r2SCAN meta-GGA run on CaAuP [P63/mmc], wavelength: 827, thickness: 10 finished: reflectance at 827 nm = 36 %, localized surface plasmon resonance quality factor −ε1/ε2 at 827 nm = 0.00, CIE 1976 lightness (L*) = 74, CIELAB red–green component = -1, CIELAB b* = 5, CIELAB chroma C*ab = 5